{"compound": "Hf2WTaO8", "space_group": "Cmmm", "system": "(001) in-plane biaxial strain of -1%", "method": "DFT (LDA)", "length of lattice vector a [Å]": 6.653, "unit-cell edge length b [Å]": 6.795, "cell parameter along the c axis [Å]": 6.169, "D_calc [g/cm3]": 10.12, "mean nearest-neighbour distance [Å]": 2.010, "shortest Ta–X distance (X in the first shell) [Å]": 1.986}
{"compound": "Na2HgGeO4", "space_group": "Pmm2", "system": "at 1.5 GPa", "method": "DFT-PBEsol", "length of lattice vector a [Å]": 2.956, "unit-cell edge length b [Å]": 4.281, "cell parameter along the c axis [Å]": 7.442, "D_calc [g/cm3]": 6.757, "mean nearest-neighbour distance [Å]": 2.088, "shortest Na–X distance (X in the first shell) [Å]": 2.156}
{"compound": "alpha-tin", "system": "uniaxial strain ∥ [111]: +1.5%", "method": "DFT-PBEsol", "length of lattice vector a [Å]": 6.539, "D_calc [g/cm3]": 5.641, "mean nearest-neighbour distance [Å]": 2.829, "shortest Sn–X distance (X in the first shell) [Å]": 2.829, "longest Sn bond length in the first coordination shell [Å]": 2.841, "mean transverse strain ε_trans [%]": -0.372, "observed": "unstrained Sn (grey tin, Fd-3m): density = 5.75 g/cm³ (293 K); unstrained Sn (α, Fd-3m): a = 6.48 Å"}
{"compound": "SnF2 (stannous fluoride)", "space_group": "P41212", "system": "starting from the P41212 structure", "method": "DFT-PBE", "length of lattice vector a [Å]": 5.245, "D_calc [g/cm3]": 4.469, "observed": "SnF2 (monoclinic, C2/c): density = 4.85 g/cm³"}
{"compound": "TlMgLaMoO6", "space_group": "F-43m", "method": "DFT-PBE", "length of lattice vector a [Å]": 8.011, "D_calc [g/cm3]": 7.228, "mean nearest-neighbour distance [Å]": 2.124}
{"compound": "MnTe2 (manganese ditelluride)", "space_group": "Pa-3", "method": "rev-vdW-DF2", "length of lattice vector a [Å]": 6.599, "D_calc [g/cm3]": 7.168, "mean nearest-neighbour distance [Å]": 2.716, "smallest separation between any manganese atom and another atom [Å]": 2.716, "observed": "a = 6.95 Å (C2 (pyrite type), diffraction), density = 6.15 g/cm³ (from lattice constant)"}
{"compound": "CoNi3Al4", "space_group": "R-3m", "method": "DFT-PBEsol", "length of lattice vector a [Å]": 4.034, "cell parameter along the c axis [Å]": 19.80, "D_calc [g/cm3]": 6.122, "mean nearest-neighbour distance [Å]": 2.456, "shortest Co–X distance (X in the first shell) [Å]": 2.468, "longest Co bond length in the first coordination shell [Å]": 2.469}
{"compound": "TaNbMo2Ni12", "space_group": "Pmm2", "method": "DFT (LDA)", "length of lattice vector a [Å]": 4.962, "unit-cell edge length b [Å]": 8.314, "cell parameter along the c axis [Å]": 4.408, "D_calc [g/cm3]": 10.69, "mean nearest-neighbour distance [Å]": 2.455, "shortest Ta–X distance (X in the first shell) [Å]": 2.482}
{"compound": "TaRuIrCo", "space_group": "Pmmm", "method": "DFT-r2SCAN", "length of lattice vector a [Å]": 3.766, "unit-cell edge length b [Å]": 3.803, "cell parameter along the c axis [Å]": 3.856, "D_calc [g/cm3]": 16.03, "mean nearest-neighbour distance [Å]": 2.676, "shortest Ir–X distance (X in the first shell) [Å]": 2.676}
{"compound": "Ag5NiSn2", "space_group": "Pm", "method": "DFT-PBEsol", "length of lattice vector a [Å]": 4.988, "unit-cell edge length b [Å]": 4.646, "cell parameter along the c axis [Å]": 5.919, "D_calc [g/cm3]": 10.11, "mean nearest-neighbour distance [Å]": 2.805, "conventional unit cell angle β [deg]": 90.54}
{"compound": "Cs2ZrF4Br2", "space_group": "P4/mmm", "method": "DFT-PBE", "length of lattice vector a [Å]": 4.518, "cell parameter along the c axis [Å]": 12.34, "D_calc [g/cm3]": 3.910, "mean nearest-neighbour distance [Å]": 2.630, "shortest Zr–X distance (X in the first shell) [Å]": 1.982, "longest Zr bond length in the first coordination shell [Å]": 1.982}
{"compound": "TlKPb2I6", "space_group": "P4/mmm", "method": "DFT-PBEsol", "length of lattice vector a [Å]": 6.201, "cell parameter along the c axis [Å]": 12.47, "D_calc [g/cm3]": 4.915, "mean nearest-neighbour distance [Å]": 3.342}
{"compound": "V4InC3", "space_group": "P63/mmc", "system": "(0001) in-plane biaxial strain of +4.5%", "method": "DFT-PBE", "length of lattice vector a [Å]": 3.094, "cell parameter along the c axis [Å]": 22.71, "D_calc [g/cm3]": 6.255, "mean nearest-neighbour distance [Å]": 2.179, "shortest V–X distance (X in the first shell) [Å]": 2.023, "longest V bond length in the first coordination shell [Å]": 2.166}
{"compound": "LaLuO3 (lanthanum lutetium oxide)", "space_group": "P-3m1", "method": "DFT-PBEsol", "length of lattice vector a [Å]": 3.741, "cell parameter along the c axis [Å]": 11.55, "D_calc [g/cm3]": 8.583, "mean nearest-neighbour distance [Å]": 2.293}
{"compound": "In2GeSiO7", "space_group": "Cm", "system": "+3% biaxial strain in the (001) plane", "method": "DFT-r2SCAN", "length of lattice vector a [Å]": 6.857, "unit-cell edge length b [Å]": 9.009, "cell parameter along the c axis [Å]": 4.712, "D_calc [g/cm3]": 5.200, "mean nearest-neighbour distance [Å]": 1.764, "shortest O–X distance (X in the first shell) [Å]": 1.617}
{"compound": "Li2CoMn3O8", "space_group": "R-3m", "method": "DFT-PBE", "length of lattice vector a [Å]": 5.737, "cell parameter along the c axis [Å]": 14.14, "D_calc [g/cm3]": 4.519, "mean nearest-neighbour distance [Å]": 1.930}